Cu2O(100) with 5.6 bridging OH per 100 Å² (model for the native oxide on copper), reaction O-[C4H12NSi]* + HfCl4 → O-HfCl3* + [C4H12NSi]Cl at a full inhibitor layer of bis(dimethylamino)dimethylsilane (bound by SiMe2(NMe2)2 + H* → SiC4H12N* + C2H7N; 1.4 per nm²), 10 Pa gas pressure, 1.43 nm² cell | transition-state theory on rev-vdW-DF2//r2SCAN+rVV10 (remark: not checked against measurements; with estimated vibrations) | log10(k/s⁻¹) from the adsorbed state at 250 °C: -5.7
amorphous SiO2 with 4.1 OH per nm², reaction O-[C3H9Si]* + AlMe2(OiPr) → O-AlMe(OiPr)* + [C3H9Si]Me (AlMe2(OiPr) = isopropoxodimethylaluminium) at a full inhibitor layer of (dimethylamino)trimethylsilane (bound by SiMe3(NMe2) + H* → SiC3H9* + C2H7N; 2.8 per nm²), 1.45 nm² cell, gas at 10 Pa | transition-state theory on optB88-vdW//r2SCAN+rVV10 (remark: not checked against measurements; one patch of a glass that a learned potential made; the slab has a lower form; with estimated vibrations) | log10(k/s⁻¹) from the adsorbed state at 250 °C: -6.1
clean Cu(111), reaction [C4H9S]* + Ru(dmbd)(CO)3 → [C4H9S]Ru(dmbd)(CO)2* + CO (Ru(dmbd)(CO)3 = tricarbonyl(2,3-dimethylbutadiene)ruthenium) at a full inhibitor layer of butanethiol (bound by BuSH → C4H9S* + ½ H2; 6.1 per nm²), less one molecule per cell,, 10 Pa gas pressure, 1.48 nm² cell | transition-state theory on rev-vdW-DF2//r2SCAN+rVV10 (remark: not checked against measurements; a higher saddle may lie on the way; a spectator ligand has slipped on or left its metal; with estimated vibrations) | log10(k/s⁻¹) from the adsorbed state at 250 °C: -24.2
amorphous HfO2 surface with an OH density of 6.7 nm⁻², reaction O-H* + Hf(NEtMe)4 → O-Hf(NEtMe)3* + HNEtMe (Hf(NEtMe)4 = tetrakis(ethylmethylamido)hafnium) at a full inhibitor layer of acetic acid (bound by AcOH + OH* → C2H3O2* + H2O; 6.7 per nm²), less one molecule per cell,, 10 Pa gas pressure, 1.19 nm² cell | transition-state theory on optB88-vdW//r2SCAN+rVV10 (remark: not checked against measurements; a surface atom is drawn up, over an unknown barrier; crowded by its periodic images; from a constrained structure, not a true saddle; one patch of a glass that a learned potential made; the true top may be higher; with estimated vibrations) | log10(k/s⁻¹) from the adsorbed state at 250 °C: 4.2
amorphous Si3N4 with surface densities of 4.3 NH2 and 4.3 NH per nm², reaction [C2H3O2]* + RuCp2 → C5H5* + [C2H3O2]Ru(C5H5) (RuCp2 = bis(cyclopentadienyl)ruthenium) at a full inhibitor layer of acetic acid (bound by AcOH + NH2* → C2H3O2* + NH3; 4.3 per nm²), less one molecule per cell,, 10 Pa gas pressure, 1.16 nm² cell | transition-state theory on HSE06-D3(BJ)//r2SCAN+rVV10 (remark: not checked against measurements; from a constrained structure, not a true saddle; its edge-sharing tetrahedra may be unusually reactive; one patch of a glass that a learned potential made; the slab has a lower form; with estimated vibrations) | log10(k/s⁻¹) from the adsorbed state at 250 °C: -36.2
bare W(110), reaction [CHO2]* + HfCl4 → Cl* + [CHO2]HfCl3* at a full inhibitor layer of HCOOH (bound by HCOOH → CHO2* + ½ H2; 7.4 per nm²), 1.48 nm² cell, gas at 10 Pa | transition-state theory on optB88-vdW//r2SCAN+rVV10 (remark: not checked against measurements; from a constrained structure, not a true saddle; with estimated vibrations) | log10(k/s⁻¹) from the adsorbed state at 250 °C: -8.1
amorphous Al2O3 surface with an OH density of 7.2 nm⁻², reaction Mo(cht)(CO)3 → Mo(cht)(CO)2* + CO (Mo(cht)(CO)3 = tricarbonyl(cycloheptatriene)molybdenum) at a full inhibitor layer of bis(dimethylamino)dimethylsilane (bound by SiMe2(NMe2)2 + H* → SiC4H12N* + C2H7N; 1.8 per nm²), 10 Pa gas pressure, 1.11 nm² cell | transition-state theory on ωB97M-V//r2SCAN+rVV10 (remark: not checked against measurements; from a constrained structure, not a true saddle; one patch of a glass that a learned potential made; the constraint may raise the top; the slab has a lower form; with estimated vibrations) | log10(k/s⁻¹) from the adsorbed state at 250 °C: -8.1
H/Si(100)-(2×1) at one H per dimer atom, reaction Si-H* + MoCl5 → Si-MoCl4* + HCl at a full inhibitor layer of butylphosphonic acid (bound by BuPO3H2 + H* → PC4H10O3* + H2; 5.1 per nm²), less one molecule per cell,, 10 Pa gas pressure, 1.18 nm² cell | transition-state theory on optB88-vdW//r2SCAN+rVV10 (remark: not checked against measurements; a higher saddle may lie on the way; an unconfirmed saddle; with estimated vibrations) | log10(k/s⁻¹) from the adsorbed state at 400 °C: -10.5